First-principles data

LDA predicts that an R-type WSe2 homobilayer with AbA AbA stacking (under a vertical pressure of 0.5 GPa, sites lettered from the bottom, anions in capitals) (remark: not checked against measurements) has a GSFE (enthalpy) w.r.t. AbA BcB stacking of 89.28 meV per unit cell and a vertical distance between the nearest atomic planes of adjacent layers of 3.711 angstrom.
optB86b-vdW gives a parallel bilayer of H-MoTe2 midway between AbA BcB and AbA CaC stacking (under a vertical pressure of 2 GPa, sites lettered from the bottom, anions in capitals) (remark: not checked against measurements; sensitive to the choice of valence shells) a GSFE (enthalpy) w.r.t. AbA BcB stacking of 41.43 meV per unit cell and a vertical distance between the nearest atomic planes of adjacent layers of 3.338 angstrom.